* threefold-coordinated Si with two O and one Si neighbours and an unpaired dangling bond, near the SiO2/Si(110) interface, 1.4 Å into the amorphous SiO2 from interface 1, total charge 0, reaction: Si-H + HF → Si-F + H2: HISS + transition-state theory with a kT/h prefactor (remark: one path at one site in one model; not checked against measurements) log10 kf (kf in s⁻¹, ZPE-corrected) at 125 °C -6.4, log10 kf (kf in s⁻¹, ZPE-corrected) at 400 °C 1.7
* O vacancy near the SiO2/strained-Si0.75Ge0.25(001) interface, strain set by Si, 0.9 Å into the Si0.75Ge0.25 from interface 1, total charge 0, reaction: Si-Si + H2 → Si-H + H-Si: HSE06 + transition-state theory with a kT/h prefactor (remark: one path at one site in one model; the reactants have a lower arrangement; not checked against measurements) log10 kf (kf in s⁻¹, ZPE-corrected) at 125 °C -5.4, log10 kf (kf in s⁻¹, ZPE-corrected) at 400 °C 2.3
* O vacancy near the interface of HfO2/SiO2 on the (001) surface of Si, 0.1 Å into the amorphous SiO2 from interface 3, the second interface of SiO2 with HfO2, total charge +1, reaction: H in the O vacancy → the vacancy + H on a nearby anion: HSE06 + transition-state theory with a kT/h prefactor (remark: one path at one site in one model; not checked against measurements) log10 kf (kf in s⁻¹, ZPE-corrected) at 125 °C -12.8, log10 kf (kf in s⁻¹, ZPE-corrected) at 400 °C -2.1
* a C dangling bond (backed by three Si) near the interface of SiO2 on the polar faces of 4H-SiC, 0.8 Å into the 4H-SiC from interface 2, the C face, (000-1), of 4H-SiC against SiO2, total charge 0, reaction: C-F + H2O → C-OH + HF: HSE06 + transition-state theory with a kT/h prefactor (remark: one path at one site in one model; the reactants have a lower arrangement; not checked against measurements) log10 kf (kf in s⁻¹, ZPE-corrected) at 125 °C -33.9, log10 kf (kf in s⁻¹, ZPE-corrected) at 400 °C -14.5